CoNi₃Si₈ (cobalt nickel silicide) (Pmmm), at 15 GPa by GGA-PBEsol (remark: doubtful) -> D(E) averaged from about 0.4 eV below to about 0.4 eV above EF 0.144 states/eV per atom
ReMoO₆ (rhenium molybdenum oxide) (P42₁2) by GGA-PBE -> D(E) averaged from about 0.4 eV below to about 0.4 eV above EF 0.152 states/eV per atom
Ti4Nb2C3N3 (Pm) by GGA-PBEsol -> D(E) averaged from about 0.4 eV below to about 0.4 eV above EF 0.335 states/eV per atom
Zr₃TiN₂ (zirconium titanium nitride) (Pm), ε_biax = -2.4% in the (010) plane by GGA-PBEsol -> D(E) averaged from about 0.4 eV below to about 0.4 eV above EF 0.548 states/eV per atom, energy relative to the unstrained structure 22.43 meV atom⁻¹, mean in-plane stress σ∥ (positive = tensile) -10.27 GPa
RuCo₂NiSi₈ (ruthenium cobalt nickel silicide) (P4/mmm), at 2 GPa by GGA-PBEsol -> D(E) averaged from about 0.4 eV below to about 0.4 eV above EF 0.349 states/eV per atom
antimony (Sb) (P6₃/mmc) by GGA-PBE (remark: doubtful) -> D(E) averaged from about 0.4 eV below to about 0.4 eV above EF 0.455 states/eV per atom
In₈N₇As (Cm), ε_biax = +2% in the (100) plane by GGA-PBE -> D(E) averaged from about 0.4 eV below to about 0.4 eV above EF 0.057 states/eV per atom, energy relative to the unstrained structure 7.874 meV atom⁻¹, mean in-plane stress σ∥ (positive = tensile) 3.571 GPa
WMo₂N₃ (tungsten molybdenum nitride) (Cmc2₁), at 5 GPa by r²SCAN -> D(E) averaged from about 0.4 eV below to about 0.4 eV above EF 0.440 states/eV per atom
RuTaO4 (P21/c) by GGA-PBEsol (remark: doubtful) -> D(E) averaged from about 0.4 eV below to about 0.4 eV above EF 0.535 states/eV per atom, spin polarization near EF -30.94 %
Pt₅Pd₃Si₈ (platinum palladium silicide) (Pm), at 4.5 GPa by GGA-PBEsol -> D(E) averaged from about 0.4 eV below to about 0.4 eV above EF 0.248 states/eV per atom
TaTi₂VO₈ (tantalum titanium vanadium oxide) (Pmmm) by GGA-PBEsol -> D(E) averaged from about 0.4 eV below to about 0.4 eV above EF 0.435 states/eV per atom, spin polarization near EF 60.72 %, maximum local spin moment 1.332 Bohr magnetons
La₂NiTi₃O₁₀ (lanthanum nickel titanium oxide) (I4̄m2), ε_biax = -1.5% in the (110) plane by GGA-PBE -> D(E) averaged from about 0.4 eV below to about 0.4 eV above EF 0.152 states/eV per atom